We ran r²SCAN on Ag₄CuSn₃Se₈ (C2/m, no. 12) and found that its Cu–Se nearest-neighbor distance is 2.49 Å, its Ag–Se nearest-neighbor distance is 2.57 Å and its Sn–Se nearest-neighbor distance is 2.80 Å.
We ran r²SCAN+rVV10 on Ba₂AlZrS₅ (Cmc2₁, no. 36) and found that its Al–S nearest-neighbor distance is 2.19 Å, its Zr–S nearest-neighbor distance is 2.48 Å and its Ba–S nearest-neighbor distance is 3.10 Å.